DFT results

rhombohedral CdSnO₃ (101̄4) surface, O-terminated, with 2 O beneath, from the bulk band edges by hybrid DFT (HSE06) -> electron affinity χ 5.4 eV
Ca2CrHfO6 (space group P21/c), (001) surface, ending in O over 2 Ca, from the bulk band edges by r2SCAN+U -> electron affinity χ 3.1 eV
Ba₆ZrO₈ (100) surface (space group Fm3̄m, No. 225), Ba₂ZrO₄-terminated, with O beneath, from the bulk band edges by DFT (r2SCAN) -> electron affinity χ 1.0 eV
CuInSeS (space group Cc), (110) surface, ending in S over In, from the bulk band edges by DFT (r2SCAN) -> electron affinity χ 5.0 eV
GeSbTe₃ (101̄4) surface (space group R3̄, No. 148), Te-terminated, with Ge beneath, from the bulk band edges by r2SCAN+rVV10 -> electron affinity χ 4.7 eV
BaTi₂O₅ (100) surface (space group Pnma, No. 62), Ba-terminated, with O and O beneath, from the bulk band edges by DFT (r2SCAN) -> electron affinity χ 1.6 eV
MgIn2SnAs4 (space group I-42m), (001) surface, ending in half a plane of In over 2 As, from the bulk band edges by hybrid DFT (HSE06) -> electron affinity χ 4.2 eV
CaZn2P2 (space group P-3m1), (10-12) surface, ending in half a plane of Ca over Zn, from the bulk band edges by DFT (r2SCAN) -> electron affinity χ 2.3 eV
BaSrLaBiO₆ (001) surface (space group P1̄, No. 2), O-terminated, with O and LaBi beneath, from the bulk band edges by hybrid DFT (HSE06) -> electron affinity χ 2.3 eV
2H-CuAlO₂ (101̄0) surface, CuO₂-terminated, with 2 Al beneath, from the bulk band edges by hybrid DFT (HSE06) -> electron affinity χ 2.5 eV
TlH₂PO₄ (102̄) surface (space group P2₁/c, No. 14), terminated by half a plane of Tl₂H, with O beneath, from the bulk band edges by DFT (r2SCAN) -> electron affinity χ 1.4 eV
HgCdS2 (space group Pna21), (110) surface, ending in CdS over HgS, from the bulk band edges by hybrid DFT (HSE06) -> electron affinity χ 5.0 eV